formula & space group & case & theory & remark & result \\
\hline
aluminum nitride & - & nitrogen-site vacancy next to calcium replacing aluminum (V$_{\mathrm{N}}$–Ca$_{\mathrm{Al}}$), net spin 0 μB at charge 0 and 1 μB at charge -1 & DD-r2SCAN & such values missed their lab check & vertical emission energy if radiative (electron capture at charge 0) 0.69 eV; vertical photoionization energy (electron release from charge -1) 2.38 eV; vertical emission energy if radiative (hole capture at charge -1) 4.26 eV; vertical photoionization energy (hole release from charge 0) 5.96 eV \\
anatase (titanium dioxide) & - & tin replacing titanium (Sn$_{\mathrm{Ti}}$), net spin 1 μB at charge +1 and 0 μB at charge 0 & HISS & such values missed their lab check & vertical emission energy if radiative (electron capture at charge +1) 1.80 eV \\
4H-silicon carbide & - & chlorine replacing carbon next to beryllium replacing silicon (Cl$_{\mathrm{C}}$–Be$_{\mathrm{Si}}$), on the hexagonal site of C and the quasi-cubic site of Si, net spin 0 μB at charge +1 and 1 μB at charge 0, in a metastable form at charge +1 & HISS & such values missed their lab check & vertical emission energy if radiative (electron capture at charge +1) 0.19 eV; vertical photoionization energy (electron release from charge 0) 1.57 eV; vertical emission energy if radiative (hole capture at charge 0) 2.11 eV; vertical photoionization energy (hole release from charge +1) 3.49 eV \\
IGZO & P2/m & gallium-site vacancy next to silicon replacing gallium (V$_{\mathrm{Ga}}$–Si$_{\mathrm{Ga}}$), with its cations ordered, net spin 1 μB at charge -1 and 0 μB at charge -2, in a metastable form at charge -1 & HSE06 & one charge is never the lowest (negative U); such energies were too low in their lab check & vertical emission energy if radiative (electron capture at charge -1) 0.52 eV; vertical photoionization energy (electron release from charge -2) 2.44 eV; vertical emission energy if radiative (hole capture at charge -2) 0.58 eV; vertical photoionization energy (hole release from charge -1) 2.50 eV \\
silicon & - & silicon self-interstitial next to a substitutional antimony atom (Si$_{\mathrm{i}}$–Sb$_{\mathrm{Si}}$), net spin 1 μB at charge +2 and 0 μB at charge +1 & r2SCAN & it has rearranged away from the named sites; the pair isn't bound at some charges; such energies were too low in their lab check & vertical emission energy if radiative (electron capture at charge +2) 0.58 eV; vertical photoionization energy (hole release from charge +2) 0.19 eV \\
monoclinic hafnia & - & interstitial hydrogen next to barium replacing hafnium (H$_{\mathrm{i}}$–Ba$_{\mathrm{Hf}}$), net spin 1 μB at charge -2 and 0 μB at charge -3 & r2SCAN & one charge is never the lowest (negative U); such energies were too low in their lab check & vertical emission energy if radiative (electron capture at charge -2) 1.02 eV; vertical photoionization energy (electron release from charge -3) 4.00 eV \\
HZO & Pc & carbon replacing oxygen (C$_{\mathrm{O}}$), on the O site with 2 Hf + 2 Zr neighbours at a mean 2.19 Å, net spin 0 μB at charge +4 and 1 μB at charge +3, in a metastable form at charge +4 & HSE06 & it has rearranged away from the named sites; the host also self-traps holes; such energies were too low in their lab check & vertical emission energy if radiative (hole capture at charge +3) 1.04 eV; vertical photoionization energy (hole release from charge +4) 3.97 eV \\